## NaCuNi2F8 (Cmmm, #65)
r²SCAN+U results
VB1–VB2 splitting in the spin channel of the VBM: 0.00 eV

## LuCrO3 (Pnma, #62)
r²SCAN+U results
VB1–VB2 splitting in the spin channel of the VBM: 0.00 eV

## Na2Li2NiTeO6 (C2)
r²SCAN+U results
VB1–VB2 splitting in the spin channel of the VBM: 0.07 eV

## Tl3PbCu2F9 (C2/m, #12)
r²SCAN results
VB1–VB2 splitting in the spin channel of the VBM: 0.03 eV

## Sr3Mn2TaO9 (P-3m1, #164)
r²SCAN+U results
VB1–VB2 splitting in the spin channel of the VBM: 1.02 eV

## Rb2K2IrO4 (C2/m, #12)
r²SCAN results
VB1–VB2 splitting in the spin channel of the VBM: 0.47 eV

## Na3ScCr2Te6 (C2/m, #12)
r²SCAN+rVV10 results
VB1–VB2 splitting in the spin channel of the VBM: 0.00 eV

## Tl2Cu2AuBr6 (P-1, #2)
r²SCAN+rVV10 results
VB1–VB2 splitting in the spin channel of the VBM: 0.08 eV